Calculated properties

At the PET-OMat-S (machine-learned potential) level, a neutral missing Ti atom (10-fold site) in Ti₂PdCu₂ (space group #129) (40-atom simulation cell, with respect to the elemental phases) shows a formation energy of 2.46 eV.
According to PBEsol, a neutral Ge vacancy in FeGe2 (space group P42/mnm) (24-atom cell, Ge-rich) has a formation energy of 2.99 eV.
At the LDA level, a neutral missing Nb atom in NbVF₆ (space group #225) (32-atom simulation cell, with respect to the elemental phases) (remark: not the ground state; doubtful: it includes the strain energy of another functional's geometry) shows a formation energy of 2.98 eV.
At the PBEsol level, a neutral missing O atom (site 1 of 4) in MgZn₆O₇ (space group #44) (28-atom simulation cell, with respect to the elemental phases) shows a formation energy of 4.73 eV.
According to PBEsol, neutral Cu at an interstitial site in CdHgSeTe (space group #156) (48-atom simulation cell, with respect to the elemental phases) (remark: doubtful) has a formation energy of 1.00 eV.
At the LDA level, a neutral Ti vacancy in Zr2Ti2Se5Te3 (space group P1) (36-atom cell, from the pure elements) (remark: doubtful: it includes the strain energy of another functional's geometry) shows a formation energy of 4.69 eV.
At the HSE06 level, a neutral missing W atom in VW (space group #221) (W-rich environment, 32 atoms per supercell) (remark: doubtful: it includes the strain energy of another functional's geometry) shows a formation energy of 4.01 eV.
At the OFR2 level, a neutral N vacancy (site 3 of 5) in Hf8CN7 (space group P2/m) (32-atom cell, from the pure elements) (remark: doubtful: it includes the strain energy of another functional's geometry) shows a formation energy of 3.93 eV.